ZnSeO3·H2O (space group P21/c); hybrid DFT (HSE06); calculated E_gap: 6.0 eV
Bi4MgTe7 (space group P-3m1); phonons at Γ and the response to a field (r2SCAN+rVV10); εs (AMSET input): 58.7; effective polar optical phonon energy: 17 meV
wurtzite-derived Mg2SbN3 (space group Cmc21); r2SCAN+rVV10; density: 4.38 g/cc; signed distance to the hull of all other phases (positive above): 28 meV atom⁻¹; crystal binding energy relative to isolated atoms: 4.05 eV/atom
Y5Ga3 (space group P63/mcm), (10-12) surface; DFT (r2SCAN); specific surface energy: 1.1 J m⁻²
BeSnAsP (space group I212121), temperature: 300; DFT (r2SCAN); lattice contribution to the thermal conductivity at room temperature, maximized over direction (Boltzmann equation, r2SCAN functional): 25.69 W/m-K; average LTC at room temperature excluding isotope scattering, from r2SCAN Boltzmann transport calculations: 26.60 W/m-K; four-phonon scattering fraction for heat-carrying modes at room temperature from the Boltzmann transport equation with r2SCAN: 5.7 %; phonon MFP at 50% of cumulative κL at room temperature from the Boltzmann transport equation with r2SCAN: 346.3 nm; phononic thermal conductivity κph parallel to the crystallographic a axis at room temperature from the BTE at the r2SCAN level: 25.37 W/m-K; phonon thermal conductivity along b at room temperature from r²SCAN Boltzmann transport calculations: 25.69 W/m-K
ScSb3Te6 (space group R-3m), temperature: 900, bands: hse06, doping: 19; Boltzmann transport at a constant relaxation time (r2SCAN's bands fitted to HSE06's, with spin-orbit coupling); S (ne = 10¹⁹ cm⁻³, T = 900 K, constant τ): -454 μV/K; electron conductivity effective mass at 900 K and a carrier concentration of 10¹⁹ cm⁻³: 0.71 mₑ; Nv*K* (n-type, 10¹⁹ cm⁻³, 900 K): 2.3; maximum n-type power factor at 900 K (τ = 10 fs): 36.9 μW/(cm K²); n-type PF_max (best axis, 900 K, τ = 10 fs): 53.1 μW/(cm K²); n-type power factor anisotropy at 900 K (best-axis peak over worst-axis value at the same doping): 10.5
Rb2CuBr5 (100) (space group I4mm); r2SCAN+rVV10; specific surface energy: 0.2 J m⁻²
β-germanium nitride; DFT (r2SCAN); phononic thermal conductivity κph parallel to the crystallographic a axis at room temperature from the BTE at the r2SCAN level: 38.96 W/m-K; phonon thermal conductivity along b at room temperature from r²SCAN Boltzmann transport calculations: 38.96 W/m-K; c-axis phonon thermal conductivity κph at room temperature (Boltzmann transport equation, r²SCAN meta-GGA): 104.31 W/m-K; phonon MFP at 50% of cumulative κL at room temperature from the Boltzmann transport equation with r2SCAN: 92.0 nm; average LTC at room temperature excluding isotope scattering, from r2SCAN Boltzmann transport calculations: 70.32 W/m-K; four-phonon scattering fraction for heat-carrying modes at room temperature from the Boltzmann transport equation with r2SCAN: 6.0 %
A15 Nb3In; r2SCAN, from the Fermi surface; mean free-carrier plasma frequency ωpl: 4.13 eV
aluminum arsenite (0001) (space group R-3); r2SCAN+rVV10; ionization potential: 6.0 eV
Zr3Al3C5 (space group P63/mmc); DFT-PBEsol; atomic volume: 12 A^3/atom
ordered Mg0.25Cd0.75Se (space group I-42m); derived from AMSET without the carriers' screening of phonons (r2SCAN's bands fitted to HSE06's, with spin-orbit coupling), and from the phonons' Boltzmann equation (r2SCAN+rVV10); peak n-type ZT at 600 K with the lattice thermal conductivity scaled from 300 K: 0.104
Gd3InO6 (space group R-3); hybrid DFT (HSE06) (remark: without scattering by spins); phonon thermal conductivity along a at room temperature from the BTE with HSE06 force constants: 10.58 W/m-K; lattice contribution to the thermal conductivity along b at room temperature (Boltzmann transport, HSE06 hybrid functional): 10.58 W/m-K; lattice thermal conductivity along the c axis at room temperature (BTE, HSE06): 9.40 W/m-K; isotropic average of κl at room temperature in the absence of isotopic disorder (HSE06 Boltzmann transport calculation): 10.24 W/m-K; largest eigenvalue of the κl tensor at room temperature (HSE06 + BTE): 10.58 W/m-K
SrUO4 (space group R-3m); hybrid DFT (HSE06); E_form: -3.3 eV/atom; vs expt.: formation enthalpy = -469.6 kcal/mol, or -3.394 eV/atom (α, 298 K, solution calorimetry)
tin monoxide (010) (space group Cmcm); r2SCAN+rVV10; ionization potential: 5.2 eV; vs expt.: SnO (P4/nmm): ionisation energy = 4.65 eV (film, p-type, measured in air, photoelectron spectroscopy in air)
NiAs-type titanium monoantimonide (11-24); DFT (r2SCAN); specific surface energy: 1.2 J m⁻²
Ca3ZnO4 (space group P4/mmm); DFT (r2SCAN); magnetic moment: 0.0 μ_B/atom
ZnInAsSe (space group R3m); DFT (r2SCAN); electronic dielectric permittivity εel (r2SCAN meta-GGA): 9.11
Hg2TeO5 (space group Pna21); DFT (r2SCAN); magnetic moment: 0.0 μ_B/atom
tetragonal indium monotelluride (space group I4/mcm); r2SCAN+rVV10; G-modulus: 15 GPa; Young modulus: 38 GPa
Rb2CrO3 (space group Cmcm); r2SCAN+U; calculated E_gap: 1.6 eV
In2BiP (space group I-42d); r2SCANh; atomic volume: 31 A^3/atom
TiIr3Al2 (110) (space group P4/mmm); DFT (r2SCAN); work function φ: 4.9 eV
SrCaSi4 (space group P-3m1); DFT (r2SCAN); atomic volume: 22 A^3/atom